scheelite-type lutetium orthovanadate (I41/a), Sr substituting for Lu, 1/4 substitution by GGA-PBEsol → net spin moment of the cell 0.977 μB, largest spin moment on one atom 0.108 μB
modified-fluorite ruthenium dioxide, Gd substituting for Ru, 1/8 substitution by HSE → net spin moment of the cell 3.999 μB, largest spin moment on one atom 6.892 μB
Rb3KZn2Ge2 (Pm), neutral missing Ge atom (site 2 of 2), 32 atoms per supercell by DD-r2SCANH → net spin moment of the cell 0.000 μB, largest spin moment on one atom 0.000 μB
Al4PAs3 (Pm), neutral missing Al atom (site 3 of 4), 32 atoms per supercell by rVV10 (remark: doubtful: the moment doesn't fit the electron count, so bands are partly filled on this k-mesh) → net spin moment of the cell 1.671 μB, largest spin moment on one atom 0.192 μB
Cd2SnO4 (cadmium stannate) (Pbam), Li substituting for Cd, 1/8 substitution by DFT-LDA → net spin moment of the cell 0.992 μB, largest spin moment on one atom 0.154 μB
Mg2CdHgSe4 (P1), Sb substituting for Hg, 1/4 substitution by r²SCAN → net spin moment of the cell 1 μB, largest spin moment on one atom 0.376 μB
MgZnO2 (Pmm2), Ag substituting for Zn (site 2 of 3), 1 in 8 by DFT-LDA → net spin moment of the cell 0.998 μB, largest spin moment on one atom 0.283 μB
Fr2Na3I5 (C2/m), Mg substituting for Na (6-fold site), 1 in 9 by r²SCAN → net spin moment of the cell 1 μB
Sc2VAlO6 (R3), Mn substituting for vanadium, 1/4 substitution by r²SCAN → net spin moment of the cell 10 μB, largest spin moment on one atom 4.041 μB
CdHgSeTe (P3m1), Cl substituting for Se (site 1 of 3), 1/9 substitution by GGA-PBEsol (remark: doubtful: the moment doesn't fit the electron count, so bands are partly filled on this k-mesh) → net spin moment of the cell 0.504 μB, largest spin moment on one atom 0.039 μB
BaGa (R-3m), neutral O interstitial, 28-atom cell by r2SCAN+rVV10 (remark: doubtful: the moment doesn't fit the electron count, so bands are partly filled on this k-mesh) → net spin moment of the cell 1.25 μB, largest spin moment on one atom 0.019 μB
K2NiF4-type dicalcium silicate, Sc substituting for Ca, 1/18 substitution by TASK → net spin moment of the cell 1 μB, largest spin moment on one atom 0.769 μB